Simulation summary

## amorphous In-Ga-Zn oxide (In:Ga:Zn = 2:1:2), O atom (bonded to 2 Ga and 1 Zn; 2.12 Å from the defect) at an O vacancy holding two H (charge +2; as one H on metal and a hydroxyl; the missing O was bonded to 2 In and 1 Zn; nearest metals In at 1.8 Å, Zn at 2.5 Å, Zn at 2.7 Å, In at 2.8 Å and Zn at 3.2 Å)
DFT (r2SCAN) results
remark: not checked against measurements; a learned potential made the glass; the structure isn't a minimum in HSE06; includes a lasting rearrangement of the glass; without the cell's charged background, about 0.2 eV higher per unit of positive charge; with the core hole its sign may differ
initial-state O 1s binding energy relative to the average for oxygen in the defect-free film: 0.43 eV
initial-state contribution to the O 1s binding energy shift, referenced to the same atom with no defect present: 0.15 eV

## non-crystalline Ga-Zn oxide of metal composition Ga:Zn = 1:1, O atom (bonded to 1 Ga and 2 Zn; 3.85 Å from the defect) at an O vacancy holding two H (charge +2; as one H on metal and a hydroxyl; the missing O was bonded to 2 Ga and 1 Zn; nearest metals Zn at 1.7 Å, Ga at 1.8 Å, Ga at 3.0 Å, Ga at 3.1 Å and Ga at 3.6 Å)
DFT (r2SCAN) results
remark: not checked against measurements; a learned potential made the glass; includes a lasting rearrangement of the glass; without the cell's charged background, about 0.2 eV higher per unit of positive charge; with the core hole its sign may differ
initial-state O 1s binding energy relative to the average for oxygen in the defect-free film: -0.40 eV
initial-state contribution to the O 1s binding energy shift, referenced to the same atom with no defect present: 0.19 eV

## amorphous In-Ga-Zn oxide (In:Ga:Zn = 3:1:1), O atom (bonded to 1 In and 2 Ga; to 2 In and 2 Ga without the defect; 3.61 Å from the defect) at an O vacancy (charge +2; the missing O was bonded to 2 In and 2 Zn; nearest metals Zn at 2.2 Å, In at 2.5 Å, Zn at 2.6 Å, In at 2.7 Å and Zn at 3.6 Å)
DFT (r2SCAN) results
remark: not checked against measurements; a learned potential made the glass; without the cell's charged background, about 0.2 eV higher per unit of positive charge; with the core hole its sign may differ
initial-state O 1s binding energy relative to the average for oxygen in the defect-free film: 0.59 eV
initial-state contribution to the O 1s binding energy shift, referenced to the same atom with no defect present: 0.03 eV

## amorphous In-Ga-Zn oxide (In:Ga:Zn = 2:1:3), O atom (neighbours Zn at 1.94 Å (which has 4 O), In at 2.04 Å (4 O), In at 2.10 Å (5 O); 3.88 Å from the defect) at interstitial H (charge -1; as H on metal; nearest metals Zn at 1.7 Å, In at 1.8 Å, Zn at 2.7 Å, Zn at 2.8 Å and Zn at 3.0 Å)
DFT (r2SCAN) results
remark: not checked against measurements; a learned potential made the glass; usually not the lowest form at this charge; includes a lasting rearrangement of the glass; without the cell's charged background, about 0.2 eV higher per unit of positive charge; with the core hole its sign may differ
initial-state O 1s binding energy relative to the average for oxygen in the defect-free film: -0.33 eV
initial-state contribution to the O 1s binding energy shift, referenced to the same atom with no defect present: -0.37 eV

## non-crystalline In-Ga oxide of metal composition In:Ga = 1:1, O atom (bonded to 2 In and 1 Ga; 3.40 Å from the defect) at interstitial H (charge -1; as H on metal; nearest metals In at 1.8 Å, In at 2.2 Å, In at 2.5 Å, Ga at 3.0 Å and Ga at 3.2 Å)
DFT (r2SCAN) results
remark: not checked against measurements; a learned potential made the glass; usually not the lowest form at this charge; without the cell's charged background, about 0.2 eV higher per unit of positive charge; with the core hole its sign may differ
initial-state O 1s binding energy relative to the average for oxygen in the defect-free film: -0.07 eV
initial-state contribution to the O 1s binding energy shift, referenced to the same atom with no defect present: -0.03 eV

## amorphous In-Ga-Zn oxide (In:Ga:Zn = 1:2:1), O atom (bonded to 2 In, 1 Ga and 1 Zn; 2.96 Å from the defect) at an O vacancy with one H 3.9 Å away (charge -1; as H on metal; the missing O was bonded to 1 In and 2 Ga; the metals nearest to the vacant site are In at 1.4 Å, Ga at 1.7 Å, Zn at 2.2 Å, Ga at 2.8 Å and Zn at 3.6 Å)
DFT (r2SCAN) results
remark: not checked against measurements; a learned potential made the glass; metals trap two of the electrons, and in HSE06 such forms are almost never as stable as charge +1; without the cell's charged background, about 0.2 eV higher per unit of positive charge; with the core hole its sign may differ
initial-state O 1s binding energy relative to the average for oxygen in the defect-free film: 0.19 eV
initial-state contribution to the O 1s binding energy shift, referenced to the same atom with no defect present: 0.44 eV

## non-crystalline In-Ga oxide of metal composition In:Ga = 2:1, O atom (bonded to 1 In and 2 Ga; 3.15 Å from the defect) at an O vacancy (charge +2; the missing O was bonded to 3 Ga; nearest metals Ga at 2.2 Å, Ga at 2.5 Å, Ga at 2.6 Å, Ga at 2.8 Å and Ga at 3.1 Å)
DFT (r2SCAN) results
remark: not checked against measurements; a learned potential made the glass; the structure isn't a minimum in HSE06; without the cell's charged background, about 0.2 eV higher per unit of positive charge; with the core hole its sign may differ
initial-state O 1s binding energy relative to the average for oxygen in the defect-free film: 0.78 eV
initial-state contribution to the O 1s binding energy shift, referenced to the same atom with no defect present: 0.46 eV

## amorphous multicomponent oxide with In, Ga and Zn cations in a mole ratio of 1:1:4, O atom (bonded to 4 Zn; 3.44 Å from the defect) at an O vacancy (charge 0; the missing O was bonded to 4 Zn; nearest metals Zn at 1.6 Å, Zn at 1.9 Å, Zn at 1.9 Å, Zn at 3.0 Å and In at 3.6 Å)
DFT (r2SCAN) results
remark: not checked against measurements; a learned potential made the glass; with the core hole its sign may differ
initial-state O 1s binding energy relative to the average for oxygen in the defect-free film: -0.03 eV
initial-state contribution to the O 1s binding energy shift, referenced to the same atom with no defect present: -0.17 eV